Computed values

[PBEsol on HSE06 geometries] nitrided SiO2 on (001) silicon, model's only Si atom bonded to two O, one N and one Si in the Si in a stack (remark: atoms' shifts narrowly missed their lab check; one small model of the interface; the frozen core made Si's shifts 12% too large in test molecules): initial-state Si 2p binding-energy shift (relative to the mean line inside the Si) = 1.11 eV